{"formula": "Sr2ZnN2", "sg": "I4/mmm", "case": "-1% biaxial strain in the (001) plane", "xc": "HSE06@PBE", "computed smallest direct gap [eV]": 1.742}
{"formula": "NbTaAl2N4O2", "sg": "P1", "case": "+2% (001) biaxial strain", "xc": "SevenNet-l3i5+D3(BJ) (machine-learned potential)", "cell volume per atom [Å³ per atom]": 16.7}